{"formula": "Sc3CSe2", "sg": "C2/m", "xc": "r²SCAN", "incompressibility [GPa]": 106}
{"formula": "ordered GeTe0.8Se0.2", "sg": "C2/m", "xc": "r2SCAN+rVV10", "occupied Te 5p band centre relative to the VBM [eV]": -3.43, "Se 4p PDOS per atom integrated over occupied states": 4.3, "occupied Se 4p band centre relative to the VBM [eV]": -3.60}
{"formula": "ordered Ba2.5Sr2.5Mg", "sg": "C2/m", "xc": "r²SCAN", "magnetization M [μB per atom]": 0.00}
{"formula": "AmGeO", "sg": "R-3m", "xc": "r²SCAN", "calculated minimum direct band gap [eV]": 0.39, "bandgap calculated with spin–orbit coupling (SOC) [eV]": 0.11}
{"formula": "Ca2YPaSb4", "sg": "P2/m", "xc": "r2SCAN+rVV10", "calculated min. direct gap (incl. SOC) [eV]": 0.26}
{"formula": "Pd3Pt3In2", "sg": "Pmmm", "xc": "r²SCAN", "mean imaginary part of the interband dielectric function from 800 to 2500 nm": 32}
{"formula": "LiErS2", "sg": "R-3m", "xc": "r²SCAN", "mean Bader basin volume V_Bader of Li [Å³]": 3.9, "mean Bader basin volume V_Bader of Er [Å³]": 14.4, "mean Bader basin volume V_Bader of S [Å³]": 30.6}
{"formula": "GaPTeSe3", "sg": "P1", "xc": "r2SCAN+rVV10 shifted to the HSE06 gap", "calculated offset of the absorption onset above the band gap [eV]": 0.77, "photon energy at which the direct absorption coefficient reaches 10 μm⁻¹ [eV]": 2.75, "direct contribution to the absorption coefficient at 589 nm [per μm]": 0.043, "ideal solar cell efficiency for a 0.5 μm thick absorber with direct absorption only [%]": 10.6}
{"formula": "Na2Mn(SO4)2", "sg": "C2/c", "xc": "r2SCAN+U", "⟨μ_spin(Mn)⟩ including induced moments [μ_B]": 5}
{"formula": "LaAg9Zn3", "sg": "C2/m", "xc": "r²SCAN", "Zn 3d PDOS per atom integrated over occupied states": 10, "centroid of the occupied Zn 3d PDOS (EF = 0) [eV]": -7.62}
{"formula": "Ca3P3N7", "sg": "P2/c", "xc": "r²SCAN", "shortest P–N distance [Å]": 1.58, "shortest Ca–N distance [Å]": 2.32}
{"formula": "ordered Ba0.5Sr0.5Au5", "sg": "Pmmm", "xc": "r²SCAN", "free-carrier plasma energy without interband screening [eV]": 5.46, "smallest principal Drude plasma energy ħω_p [eV]": 4.34, "lowest plasmon energy ħω_pl [eV]": 21.47, "negative of the ratio of the real to the imaginary part of the permittivity at 633 nm": 0.41, "total solar absorptance of an opaque surface [%]": 34, "fraction of daylight transmitted by a 10-nm-thick film [%]": 43}
{"formula": "CaPt2As2", "sg": "P4/nmm", "xc": "r²SCAN", "Pt 5d PDOS per atom integrated over occupied states": 8.9, "centroid of the occupied Pt 5d PDOS (EF = 0) [eV]": -3.75, "As 4s PDOS per atom integrated over occupied states": 1.7, "centroid of the occupied As 4s PDOS (EF = 0) [eV]": -11.72, "As 4p PDOS per atom integrated over occupied states": 3.7, "centroid of the occupied As 4p PDOS (EF = 0) [eV]": -4.44}
{"formula": "NaLiTlF5", "sg": "C2/c", "xc": "r²SCAN", "Tl 6s PDOS per atom integrated over occupied states": 0.6, "occupied Tl 6s band centre relative to the VBM [eV]": -4.40, "Tl 6p PDOS per atom integrated over occupied states": 0.5, "occupied Tl 6p band centre relative to the VBM [eV]": -2.26, "F 2p PDOS per atom integrated over occupied states": 5.7, "occupied F 2p band centre relative to the VBM [eV]": -1.28}
{"formula": "Ti3Ni4Ga", "sg": "P4/mmm", "xc": "r²SCAN", "shortest Ti–Ni distance [Å]": 2.54, "shortest Ni–Ga distance [Å]": 2.59}
{"formula": "LaScPd2", "sg": "P4/mmm", "xc": "r²SCAN", "La 5d contribution to N(EF) in states per eV per La atom": 1.43, "La 4f contribution to N(EF) in states per eV per La atom": 0.16, "Sc 3d contribution to N(EF) in states per eV per Sc atom": 0.90, "Pd 4d contribution to N(EF) in states per eV per Pd atom": 0.19}